Within DFT-r2SCAN, NbTiSr2O5S (P4mm, tetragonal) is found to have an avg. imaginary dielectric constant from band-to-band transitions (800–2500 nm) of 1.9, an average C_abs/V of a small sphere in water (λ = 700–1350 nm) of 23.5 μm² per μm³ and an average C_abs/V of a small sphere in water (λ = 400–700 nm) of 1.9 μm² per μm³.